crystal & symmetry & case & method & remark & result \\
\hline
VWCN & R3m, rhombohedral & (11-20) surface plane, 6.0 Å film & r2SCAN+rVV10 & - & work function Φ 4.39 eV \\
rutile chromium(IV) oxide & - & (100) surface plane, 11.0 Å film & DFT-PBEsol & - & density of states within about 0.2 eV of the Fermi energy 0.350 states/eV per atom; spin polarization near E$_{F}$ 99.81 %; maximum site-projected spin moment 2.192 Bohr magnetons \\
Cd$_{2}$GeSiO$_{6}$ & R3, rhombohedral & Ga$_\text{Si}$, 1 in 4 & DFT-PBEsol & - & total spin magnetic moment of the cell 1 Bohr magnetons; maximum site-projected spin moment 0.065 Bohr magnetons \\
Au$_{4}$N$_{3}$F$_{3}$ & C2, monoclinic & - & DFT-PBE & without LO-TO splitting & highest Γ-point phonon frequency 611 cm-1 \\